Calculations on MgSc3Ir2 (P4/mmm) with DFT-PBEsol yield a bulk modulus of 83 GPa.